DFT results

crystal & space group & system & functional & surface formation energy [J m-2] \\
\hline
hafnium tin oxide HfSnO4 & P2_1/c, #14 & (0 0 1) surface, 8.0 Å film & PET-OMAD-S (machine-learned potential) & 1.5 \\
ruthenium nickel silicide RuNiSi4 & R-3m, #166 & (11-20) surface, 7.7 Å film & MACE-MPA-0 (machine-learned potential) & 1.2 \\